First-principles data

When SrPdCl$_6$ in R$\bar{3}$m is calculated with HSE06 hybrid DFT (remark: doubtful: it relaxed to a cell whose proportions differ from the given one's by over 8%), the E$_f$ is -1.21 eV atom⁻¹.